Simulation summary

According to PBEsol on r2SCAN+rVV10 geometries, a (101) superlattice of rutile TiO2 and ZrO2 (2 and 2 cation planes in turn, stress-free, space group P21/c, the ideal rutile cell's axes) (remark: not checked against measurements) has an average BEC of Ti along a of 5.61 e, a mean titanium dynamical effective charge along the b axis of 6.22 e, an average c-axis Born charge of titanium of 6.35 e, an average BEC of Zr along a of 5.63 e, a mean zirconium dynamical effective charge along the b axis of 5.57 e and an average c-axis Born charge of zirconium of 7.26 e. According to PBEsol on r2SCAN+rVV10 geometries, (Na, Nb) co-substituted perovskite BaTiO3 (2 Na on Ba sites and 2 Nb on Ti sites per 8 formula units) (single SQS, zero stress, space group Cm, pseudocubic a ≤ b ≤ c) (remark: not checked against measurements) has an average BEC of Ti along a of 6.64 e, a mean titanium dynamical effective charge along the b axis of 6.64 e, an average c-axis Born charge of titanium of 5.61 e, an average BEC of Nb along a of 8.12 e, a mean niobium dynamical effective charge along the b axis of 8.12 e and an average c-axis Born charge of niobium of 7.63 e. At the PBEsol on r2SCAN+rVV10 geometries level, Mg/W co-substituted anatase TiO2 with 1 Mg and 1 W on the Ti sublattice per 16 f.u. (stress-free orthorhombic cell (Pmm2), most stable ordering examined, axes of the anatase prototype with a ≤ b) (remark: not checked against measurements) shows an average BEC of Ti along a of 6.45 e, a mean titanium dynamical effective charge along the b axis of 6.45 e, an average c-axis Born charge of titanium of 5.50 e, an average BEC of Mg along a of 2.38 e, a mean magnesium dynamical effective charge along the b axis of 2.71 e and an average c-axis Born charge of magnesium of 2.41 e.